{"compound": "cubic FeCrNb₂", "space_group": "Fm3̄m, #225", "method": "v2-sregTM", "calculated band gap [eV]": 0.00}
{"compound": "half-Heusler PtHfGe", "system": "+1.6% isotropic strain within the (111) plane", "method": "HSE06", "calculated band gap [eV]": 1.30}
{"compound": "monoclinic Au₂GeO₃", "space_group": "Cc, #9", "method": "HSE06", "calculated band gap [eV]": 1.62}
{"compound": "tetragonal Al₂Pt₅La", "space_group": "I4/mmm, #139", "method": "vdW-DF3-opt2", "calculated band gap [eV]": 0.00}
{"compound": "zinc-blende mercuric telluride", "system": "-1% [111] uniaxial strain", "method": "SG4", "calculated band gap [eV]": 0.00, "measured": "unstrained HgTe (F-43m): band gap 0.0 eV (300 K)"}
{"compound": "hexagonal molybdenum dinitride", "space_group": "P6₃/mmc, #194", "system": "external pressure of 5 GPa", "method": "LDA", "calculated band gap [eV]": 1.07}
{"compound": "monoclinic Ga₃GeCN₃", "space_group": "Pm, #6", "method": "HSE06", "calculated band gap [eV]": 3.23}
{"compound": "tetragonal Cd₄BeS₅", "space_group": "I4̄, #82", "system": "external pressure of 2 GPa", "method": "HSE06", "calculated band gap [eV]": 2.68}